Formula & Symmetry & Functional & Density of states at the Fermi level [per eV per atom] \\
\hline
Sr$_3$Ca$_4$Sn$_3$N$_2$ & Cmmm & r2SCAN & 0.16 \\